First-principles data

RuOBr2 (Immm) by r2SCAN => mass per unit volume 5.28 g/cm³, energy above the lowest-energy combination of other phases -34 meV per atom, energy of cohesion 3.66 eV per atom
Mg2SiO4 (Fd-3m) by r2SCAN => mass per unit volume 3.57 g/cm³, energy above the lowest-energy combination of other phases 55 meV per atom, energy of cohesion 5.80 eV per atom [measured: density 3.56 g/cm³ (spinel, 298 K)]
TiCs2I4Br2 (#139) by r²SCAN+rVV10 => mass per unit volume 4.65 g/cm³, energy of cohesion 3.16 eV per atom
thallium copper telluride (TlCuTe$_{4}$) (P2$_{1}$2$_{1}$2$_{1}$, orthorhombic) by r²SCAN+rVV10 => mass per unit volume 6.99 g/cm³, energy above the lowest-energy combination of other phases 21 meV per atom, energy of cohesion 2.83 eV per atom
barium holmium oxide (Ba$_{3}$Ho$_{4}$O$_{9}$) (P$\bar{6}$, hexagonal) by r2SCAN => mass per unit volume 7.35 g/cm³, energy above the lowest-energy combination of other phases 118 meV per atom
magnesium titanium tantalum nitride (MgTi$_{2}$TaN$_{5}$) (Cm, monoclinic) by r²SCAN+rVV10 => mass per unit volume 6.15 g/cm³, energy above the lowest-energy combination of other phases 77 meV per atom, energy of cohesion 6.37 eV per atom
Si$_{2}$O$_{3}$F$_{2}$ (Fdd2, orthorhombic) by PBE => mass per unit volume 1.97 g/cm³, energy above the lowest-energy combination of other phases -1 meV per atom, energy of cohesion 5.89 eV per atom
rhenium indium phosphide (Re$_{8}$In$_{2}$P) (P4/mmm, tetragonal) by r2SCAN => mass per unit volume 16.60 g/cm³, energy above the lowest-energy combination of other phases 641 meV per atom, energy of cohesion 5.67 eV per atom, D(E$_{F}$) 0.81 per eV per atom
barium chromium fluoride (BaCr$_{2}$F$_{7}$) (C2, monoclinic) by r2SCAN => mass per unit volume 4.62 g/cm³, energy of cohesion 4.86 eV per atom
niobium oxytrifluoride (NbOF$_{3}$) (Imm2, orthorhombic) by r²SCAN+rVV10 => mass per unit volume 4.30 g/cm³, energy above the lowest-energy combination of other phases 66 meV per atom, energy of cohesion 5.67 eV per atom
YbPdCu4 (F-43m) by r2SCAN => mass per unit volume 10.38 g/cm³, energy above the lowest-energy combination of other phases -10 meV per atom, energy of cohesion 3.91 eV per atom, D(E$_{F}$) 0.46 per eV per atom
CuNb2BS2 (R3m), no spin by PBE => mass per unit volume 5.96 g/cm³, energy of cohesion 5.70 eV per atom, D(E$_{F}$) 0.13 per eV per atom
Ni-Tl-Bi compound NiTlBi$_{3}$ (P6$_{3}$/mmc, hexagonal) by r2SCAN => mass per unit volume 10.70 g/cm³, energy above the lowest-energy combination of other phases 109 meV per atom, energy of cohesion 2.62 eV per atom, D(E$_{F}$) 0.66 per eV per atom
Li-Ca compound LiCa$_{9}$ (R$\bar{3}$m, rhombohedral) by r2SCAN => mass per unit volume 1.47 g/cm³, energy of cohesion 1.99 eV per atom, D(E$_{F}$) 1.301 per eV per atom
delta-titanium hydride by PBE => mass per unit volume 3.83 g/cm³, energy above the lowest-energy combination of other phases 2 meV per atom, energy of cohesion 3.77 eV per atom, D(E$_{F}$) 0.70 per eV per atom [measured: density 3.75 g/cm³ (fcc); TiH2 (phase not stated): cohesive energy 3.59 eV per atom]
Bi$_{13}$O$_{12}$Cl$_{15}$ (P$\bar{1}$, triclinic), no spin by r²SCAN+rVV10 => mass per unit volume 6.64 g/cm³, energy of cohesion 3.62 eV per atom
boron triiodide (BI$_{3}$) (P6$_{3}$/m, hexagonal) by r²SCAN+rVV10 => mass per unit volume 4.24 g/cm³, energy of cohesion 2.71 eV per atom [measured: density 3.96 g/cm³ (298 K), cohesive energy 2.38 eV per atom (heats of formation)]
barium americium zirconium oxide (Ba$_{2}$AmZrO$_{6}$) (P4/mmm, tetragonal) by r2SCAN => mass per unit volume 7.35 g/cm³, energy above the lowest-energy combination of other phases 38 meV per atom, energy of cohesion 6.21 eV per atom
lanthanum gadolinium oxide (LaGdO$_{3}$) (P$\bar{3}$m1, trigonal) by r2SCAN => mass per unit volume 7.46 g/cm³, energy of cohesion 6.96 eV per atom
Lu-Ni compound Lu$_{3}$Ni$_{2}$ (C2/m, monoclinic) by r2SCAN => mass per unit volume 10.38 g/cm³, energy above the lowest-energy combination of other phases -1 meV per atom, energy of cohesion 4.83 eV per atom, D(E$_{F}$) 0.67 per eV per atom
RbTaO3 (Cmcm) by r2SCAN => mass per unit volume 6.85 g/cm³, energy above the lowest-energy combination of other phases 53 meV per atom, energy of cohesion 6.25 eV per atom
Ba-Ca compound Ba$_{2}$Ca (P$\bar{3}$m1, trigonal) by r²SCAN+rVV10 => mass per unit volume 3.12 g/cm³, energy of cohesion 2.18 eV per atom, D(E$_{F}$) 0.989 per eV per atom
Cr$_{2}$SiB$_{2}$ (Cmmm, orthorhombic) by r2SCAN => mass per unit volume 5.84 g/cm³, energy above the lowest-energy combination of other phases 29 meV per atom, energy of cohesion 5.13 eV per atom, D(E$_{F}$) 0.29 per eV per atom
KMo2F7 (C2) by r2SCAN => mass per unit volume 3.92 g/cm³, energy above the lowest-energy combination of other phases 69 meV per atom, energy of cohesion 4.48 eV per atom